Simulation summary

Crystal & Space group & System & Method & Remark & Result & lab value \\
\hline
cubic BN & - & +0.75% shear strain between [110] and [001] & HSE06 & - & computed band gap 5.8 eV & unstrained BN (cubic, F-43m): band gap 6.5 eV \\
MoW$_2$Co & Ama2, #40 & - & MS1 & - & density of states within about 0.4 eV of the Fermi level 0.809 states/eV per atom; spin polarisation near the Fermi level -17.38 %; largest spin moment on one atom 1.484 μB; energy of mixing from Mo3Co and W3Co in the Pm-3n structure -5.961 meV/atom & - \\
Cs3RbBr4 & Cmmm & +1% uniaxial strain along [001] & r²SCAN & - & lattice constant a 10.16 Å; lattice constant b 14.44 Å; lattice constant c 5.155 Å; density 3.531 g/cm³; mean distance to the nearest neighbour 3.576 Å; shortest distance from Cs to its first shell of neighbours 3.612 Å & - \\
V2PtGa & P4/mmm & - & MACE-MPA-0 (machine-learned potential) & - & formation energy -0.4 eV/atom & - \\
In$_3$Ga$_2$B$_2$Bi$_7$ & R3m, #160 & - & r²SCAN & - & density 7.399 g/cm³; mean distance to the nearest neighbour 2.641 Å; lattice constant a 4.427 Å; lattice constant c 78.09 Å; mean distance from the Bi site to its first shell of neighbours 2.715 Å & - \\
PtPdSi & F$\bar{4}$3m, #216 & - & MACE-MPA-0 (machine-learned potential) & - & lowest optical phonon at the zone centre (negative if imaginary) 166.9 cm⁻¹ & - \\
ScZrGa$_4$ & F$\bar{4}$3m, #216 & - & PBEsol & without LO-TO splitting & highest zone-center phonon 305 cm-1 & - \\
AlB2-type BaGa$_2$ & - & - & HSE06 & - & computed band gap 0.0 eV & - \\
KTl2TaO4 & Cm & -0.5% biaxial strain in the (001) plane & r²SCAN & - & lowest optical phonon at the zone centre (negative if imaginary) 24.91 cm⁻¹; mean electronic relative permittivity 3.893; long-wavelength refractive index (mean over directions) 1.973 & - \\
Mg$_3$Hf$_3$NiPd$_5$ & Cmm2, #35 & at 8 GPa & HSE12s & - & computed band gap 0.0 eV & - \\
Al$_3$PSb$_2$ & Imm2, #44 & +4.5% biaxial strain in the (001) plane & PET-OMat-S (machine-learned potential) & - & volume 28 Å³/atom & - \\
Ti$_4$MoIr$_3$ & I4/mmm, #139 & - & r²SCAN & - & formation energy -0.9 eV/atom & - \\